Simulation summary

Within HSE06 on r²SCAN geometries, an O atom (bonded to 2 In and 1 Ga; 3.02 Å from the defect) at interstitial H (charge +1; as a hydroxyl; nearest metals Ga at 2.6 Å, Zn at 2.7 Å, In at 2.7 Å, In at 3.0 Å and In at 3.0 Å) in amorphous InGaZnO4 (cooled at 270 K/ps) (remark: such values missed their lab check; a learned potential made the glass; includes a lasting rearrangement of the glass) is found to have a ¹⁷O NMR quadrupolar coupling parameter C_Q of 6.33 MHz.